Simulation summary

- In3P2Sb (100) surface (#119), film thickness 10.8 Å: HSE06 ionization energy 5.05 eV
- GeSi3 (C2/m): PBEsol shear modulus (Hill average) 59.04 GPa, Young's modulus (Hill average) 144.6 GPa, Poisson's ratio (Hill average) 0.225, Vickers hardness (empirical estimate) 8.915 GPa, longitudinal speed of sound in a polycrystal 7.261 km/s, transverse speed of sound in a polycrystal 4.325 km/s
- Ge4S2SeTe (Cm): PET-OMat-S (machine-learned potential) (remark: doubtful: it relaxed to a cell whose proportions differ from the given one's by over 8%) shear modulus (Hill average) 15.95 GPa, Young's modulus (Hill average) 40.41 GPa, Poisson's ratio (Hill average) 0.267, longitudinal speed of sound in a polycrystal 3.219 km/s, transverse speed of sound in a polycrystal 1.815 km/s, elastic Debye temperature 208.2 K
- enargite-type copper selenophosphate, neutral missing phosphorus atom, 32-site supercell, all Δμ = 0 relative to the elemental phases: PBE (remark: doubtful: it includes the strain energy of another functional's geometry) formation energy 1.26 eV
- SnSeS (#74): PBE+D3(BJ) (remark: doubtful: it includes the strain energy of another functional's geometry) formation energy -0.44 eV/atom
- In3AlS6 (#146): r2SCAN mean electron effective mass 0.13 m_e
- Li2ClF (110) surface (#123), film thickness 11.8 Å: r2SCAN+D3(BJ) ionization energy 7.84 eV
- chalcopyrite Ga2PAs: r2SCAN+D3(BJ)-ATM volume 21.2 Å³/atom
- Cd3HgTe4 (#215): PET-OMAD-S (machine-learned potential) shear modulus (Hill average) 12.40 GPa, Young's modulus (Hill average) 33.73 GPa, energy of mixing from HgTe and CdTe in the F-43m structure 2.424 meV/atom, Poisson's ratio (Hill average) 0.360, longitudinal speed of sound in a polycrystal 2.990 km/s, transverse speed of sound in a polycrystal 1.399 km/s
- PtPdNi2SiGe3 (#6): BLYP calculated band gap 0.00 eV
- BaCa (110) surface (#221), film thickness 9.8 Å: WC density of states within about 0.2 eV of the Fermi level 1.206 states/eV per atom
- Hf4Se3S5 (#8), freestanding sheet, 2 layers thick: SevenNet-0+D3(BJ) (machine-learned potential) cleavage energy 0.43 J/m2